First-principles data

At the PBEsol level, GeSi2O6 (space group C2) ([001] axis strained uniaxially by -1.2%) shows a total energy per atom referenced to zero strain of 0.633 meV per atom and a uniaxial stress (tension positive) of -1.097 GPa. At the PBE+D3(BJ) level, CaMgAsI (space group Pmm2) ((001) biaxial strain, ε = +3%) shows a total energy per atom referenced to zero strain of 5.053 meV per atom and an average in-plane stress (tensile positive) of 0.708 GPa.